DFT results

r²SCAN+rVV10 run on polar orthorhombic (Pca21) HfO2 with Si on 6.25% of the cation sites and Ce on 6.25% of the cation sites, unstressed, disorder represented by a single Hf28Si2Ce2O64 quasirandom cell finished: effective coordination number of O = 3.0, mean bond length of O = 2.076 Å
r²SCAN+rVV10 run on In/Ta co-substituted HfO2 (monoclinic, P21/c) with cation fractions of 6.25% and 6.25%, respectively, unstressed, disorder represented by a single Hf28In2Ta2O64 quasirandom cell finished: effective coordination number of O = 3.4, mean bond length of O = 2.123 Å
r²SCAN+rVV10 run on In-substituted Pbca Hf0.5Zr0.5O2 (antipolar orthorhombic), In/(all cations) = 12.5%, compensating O vacancy site fraction = 3.12%, unstressed, disorder represented by a single Hf14Zr14In4O62 quasirandom cell finished: effective coordination number of O = 3.4, mean bond length of O = 2.138 Å
r²SCAN+rVV10 run on polar orthorhombic (Pca21) ZrO2 with Y on 6.25% of the cation sites and Ta on 6.25% of the cation sites, (001) film, equibiaxial strain -2%, one SQS realization, cell contents Zr28Y2Ta2O64 finished: effective coordination number of O = 3.4, mean bond length of O = 2.125 Å
r²SCAN+rVV10 run on polar orthorhombic (Pca21) ZrO2 with Sc on 6.25% of the cation sites and Nb on 6.25% of the cation sites, stress-free, one quasi-random Zr28Sc2Nb2O64 cell finished: effective coordination number of O = 3.4, mean bond length of O = 2.135 Å
r²SCAN+rVV10 run on monoclinic (P21/c) Hf0.5Zr0.5O2 with Si on 6.25% of the cation sites, clamped to the polar phase's (001) plane at +1% biaxial strain, in its own lowest orientation, one quasi-random Hf15Zr15Si2O64 cell finished: effective coordination number of O = 3.1, mean bond length of O = 2.074 Å
r²SCAN+rVV10 run on Pbcn-phase HfO2 supercell with 3.12 Al and 3.12 Sc substituents per 100 cation sites and 1.56 charge-compensating vacancies per 100 O sites, unstressed, disorder represented by a single Hf30AlScO63 quasirandom cell finished: effective coordination number of O = 2.9, mean bond length of O = 2.070 Å
r²SCAN+rVV10 run on aluminum-doped tetragonal Hf0.5Zr0.5O2 (P42/nmc), 6.25% of cation sites, with O vacancies on 1.56% (compensating) plus 1.56% (uncompensated) of O sites, unstressed, disorder represented by a single Hf15Zr15Al2O62 quasirandom cell finished: effective coordination number of O = 3.1, mean bond length of O = 2.107 Å
r²SCAN+rVV10 run on Hf0.5Zr0.5O2 in the tetragonal P42/nmc structure with Y replacing 18.8% of the cations, charge-balanced by vacancies on 4.69% of the O sites, unstressed, disorder represented by a single Hf13Zr13Y6O61 quasirandom cell (remark: the tetragonal cell is distorted, and is tetragonal only on average; nearer to cubic than to tetragonal) finished: effective coordination number of O = 3.5, mean bond length of O = 2.169 Å
r²SCAN+rVV10 run on Y,Nb co-doped antipolar orthorhombic Pbca ZrO2 with 3.12% Y and 3.12% Nb on the cation sites, unstressed, disorder represented by a single Zr30YNbO64 quasirandom cell finished: effective coordination number of O = 3.4, mean bond length of O = 2.145 Å
r²SCAN+rVV10 run on non-polar Pbcn phase of HfO2 with 3.12% of the cations replaced by In and 3.12% by Nb, unstressed, disorder represented by a single Hf30InNbO64 quasirandom cell finished: effective coordination number of O = 2.9, mean bond length of O = 2.078 Å
r²SCAN+rVV10 run on Gd/Nb co-substituted HfO2 (monoclinic, P21/c) with cation fractions of 6.25% and 6.25%, respectively, unstressed, disorder represented by a single Hf28Gd2Nb2O64 quasirandom cell finished: effective coordination number of O = 3.4, mean bond length of O = 2.127 Å
r²SCAN+rVV10 run on tetragonal (P42/nmc) Hf0.5Zr0.5O2 with Yb on 6.25% of the cation sites and compensating vacancies on 1.56% of the O sites, stress-free, one quasi-random Hf15Zr15Yb2O63 cell finished: effective coordination number of O = 3.4, mean bond length of O = 2.157 Å
r²SCAN+rVV10 run on Sc-substituted Pbca Hf0.5Zr0.5O2 (antipolar orthorhombic), Sc/(all cations) = 6.25%, compensating O vacancy site fraction = 1.56%, in-plane cell vectors of the polar phase's (001) plane scaled by 0% biaxial strain, own orientation of lowest energy, one special quasi-random Hf15Zr15Sc2O63 cell finished: effective coordination number of O = 3.4, mean bond length of O = 2.134 Å
r²SCAN+rVV10 run on In/Ta co-substituted ZrO2 (monoclinic, P21/c) with cation fractions of 12.5% and 12.5%, respectively, unstressed, disorder represented by a single Zr24In4Ta4O64 quasirandom cell finished: effective coordination number of O = 3.4, mean bond length of O = 2.130 Å
r²SCAN+rVV10 run on monoclinic (P21/c) ZrO2 with Lu on 6.25% of the cation sites and Nb on 6.25% of the cation sites, stress-free, one quasi-random Zr28Lu2Nb2O64 cell finished: effective coordination number of O = 3.4, mean bond length of O = 2.138 Å
r²SCAN+rVV10 run on P42/nmc-phase ZrO2 with 3.12% La and 3.12% Al cation substitution, compensated by vacancies on 1.56% of the O sites, unstressed, disorder represented by a single Zr30LaAlO63 quasirandom cell finished: effective coordination number of O = 3.2, mean bond length of O = 2.137 Å
r²SCAN+rVV10 run on tetragonal HfO2:La,Ta (P42/nmc, 12.5% La and 12.5% Ta relative to all cations), unstressed, disorder represented by a single Hf24La4Ta4O64 quasirandom cell (remark: the tetragonal cell is distorted, and is tetragonal only on average) finished: effective coordination number of O = 3.1, mean bond length of O = 2.126 Å
r²SCAN+rVV10 run on Hf0.5Zr0.5O2 in the tetragonal P42/nmc structure with Ba replacing 6.25% of the cations, charge-balanced by vacancies on 3.12% of the O sites, unstressed, disorder represented by a single Hf15Zr15Ba2O62 quasirandom cell (remark: the tetragonal cell is distorted, and is tetragonal only on average) finished: effective coordination number of O = 3.3, mean bond length of O = 2.148 Å
r²SCAN+rVV10 run on oxygen-deficient antipolar Pbca HfO2 with cation fractions of 12.5% Gd and 6.25% Ce compensated by vacancies at 3.12% of the oxygen positions, unstressed, disorder represented by a single Hf26Gd4Ce2O62 quasirandom cell finished: effective coordination number of O = 3.4, mean bond length of O = 2.155 Å
r²SCAN+rVV10 run on antipolar orthorhombic (Pbca) Hf0.5Zr0.5O2 with Ti on 6.25% of the cation sites, clamped to the polar phase's (001) plane at +1% biaxial strain, in its own lowest orientation, one quasi-random Hf15Zr15Ti2O64 cell finished: effective coordination number of O = 3.4, mean bond length of O = 2.136 Å
r²SCAN+rVV10 run on Ce-substituted Hf0.5Zr0.5O2 (monoclinic, P21/c) with a Ce cation fraction of 12.5%, in-plane cell vectors of the polar phase's (001) plane scaled by -2% biaxial strain, own orientation of lowest energy, one special quasi-random Hf14Zr14Ce4O64 cell (remark: the monoclinic phase is strongly distorted) finished: effective coordination number of O = 3.3, mean bond length of O = 2.135 Å
r²SCAN+rVV10 run on Hf0.5Zr0.5O2:Ba (3.12 cat%) in the monoclinic P21/c phase with compensating V_O on 1.56% of sites, in-plane cell vectors of the polar phase's (111) plane scaled by -1% biaxial strain, own orientation of lowest energy, one special quasi-random Zr16Hf15BaO63 cell (remark: the monoclinic phase is strongly distorted) finished: effective coordination number of O = 3.1, mean bond length of O = 2.122 Å
r²SCAN+rVV10 run on Mg-substituted Pbca Hf0.5Zr0.5O2 (antipolar orthorhombic), Mg/(all cations) = 3.12%, compensating O vacancy site fraction = 1.56%, in-plane cell vectors of the polar phase's (111) plane scaled by +1% biaxial strain, own orientation of lowest energy, one special quasi-random Zr16Hf15MgO63 cell finished: effective coordination number of O = 3.4, mean bond length of O = 2.146 Å
r²SCAN+rVV10 run on Hf0.5Zr0.5O2:Sr (3.12 cat%) in the monoclinic P21/c phase with compensating V_O on 1.56% of sites, in-plane cell vectors of the polar phase's (001) plane scaled by +2% biaxial strain, own orientation of lowest energy, one special quasi-random Zr16Hf15SrO63 cell finished: effective coordination number of O = 3.4, mean bond length of O = 2.133 Å
r²SCAN+rVV10 run on titanium-doped Hf0.5Zr0.5O2, antipolar orthorhombic phase (Pbca), dopant concentration 3.12% of cation sites, unstressed, disorder represented by a single Zr16Hf15TiO64 quasirandom cell finished: effective coordination number of O = 3.4, mean bond length of O = 2.135 Å
r²SCAN+rVV10 run on P42/nmc-phase HfO2 with 6.25% Gd and 3.12% Ti cation substitution, compensated by vacancies on 1.56% of the O sites, unstressed, disorder represented by a single Hf29Gd2TiO63 quasirandom cell finished: effective coordination number of O = 3.3, mean bond length of O = 2.136 Å
r²SCAN+rVV10 run on Hf0.5Zr0.5O2 in the tetragonal P42/nmc structure with Ga replacing 6.25% of the cations, charge-balanced by vacancies on 1.56% of the O sites, in-plane cell vectors of the polar phase's (111) plane scaled by +2% biaxial strain, own orientation of lowest energy, one special quasi-random Hf15Zr15Ga2O63 cell (remark: the tetragonal cell is distorted, and is tetragonal only on average) finished: effective coordination number of O = 3.1, mean bond length of O = 2.114 Å
r²SCAN+rVV10 run on polar orthorhombic (Pca21) HfO2 with Mg on 6.25% of the cation sites and Ta on 12.5% of the cation sites, unstressed, disorder represented by a single Hf26Ta4Mg2O64 quasirandom cell finished: effective coordination number of O = 3.3, mean bond length of O = 2.112 Å
r²SCAN+rVV10 run on oxygen-deficient antipolar Pbca ZrO2 with cation fractions of 12.5% Al and 6.25% Ge compensated by vacancies at 3.12% of the oxygen positions, unstressed, disorder represented by a single Zr26Al4Ge2O62 quasirandom cell finished: effective coordination number of O = 3.0, mean bond length of O = 2.066 Å
r²SCAN+rVV10 run on Ti-substituted Hf0.5Zr0.5O2 (monoclinic, P21/c) with a Ti cation fraction of 12.5%, in-plane cell vectors of the polar phase's (111) plane scaled by 0% biaxial strain, own orientation of lowest energy, one special quasi-random Hf14Zr14Ti4O64 cell (remark: the monoclinic phase is strongly distorted) finished: effective coordination number of O = 3.1, mean bond length of O = 2.097 Å
r²SCAN+rVV10 run on Hf0.5Zr0.5O2 in the tetragonal P42/nmc structure with Bi replacing 12.5% of the cations, charge-balanced by vacancies on 3.12% of the O sites, unstressed, disorder represented by a single Hf14Zr14Bi4O62 quasirandom cell (remark: the tetragonal cell is distorted, and is tetragonal only on average) finished: effective coordination number of O = 3.3, mean bond length of O = 2.150 Å